Crystal & Space group & Functional & Result \\
\hline
FeCrTe2 & Imm2 & PET-OMat-S (machine-learned potential) & shear modulus (Hill average) 29.49 GPa; Young's modulus (Hill average) 71.32 GPa; Poisson's ratio (Hill average) 0.209; longitudinal speed of sound in a polycrystal 3.340 km/s; transverse speed of sound in a polycrystal 2.026 km/s; elastic Debye temperature 241.7 K \\
NiRb2O2 & I4/mmm & DFT (PBE) & shear modulus (Hill average) 11.61 GPa; Young's modulus (Hill average) 29.97 GPa; elastic constant C11 34.33 GPa; elastic constant C12 14.54 GPa; elastic constant C13 15.98 GPa; elastic constant C33 59.98 GPa \\
Nb2TaB2 & P4/mbm & PET-OMat-S (machine-learned potential) & shear modulus (Hill average) 167.0 GPa; Young's modulus (Hill average) 410.4 GPa; elastic constant C11 490.7 GPa; elastic constant C12 131.1 GPa; elastic constant C13 148.6 GPa; elastic constant C33 434.5 GPa \\
HgZn7SeS7 & Pm & SevenNet-l3i5 (machine-learned potential) & shear modulus (Hill average) 25.17 GPa; Young's modulus (Hill average) 66.70 GPa; highest zone-centre vibration of the computed cell 311.1 cm⁻¹; energy of mixing from HgZn7S8 and HgZn7Se8 in the Pm structure 3.949 meV/atom \\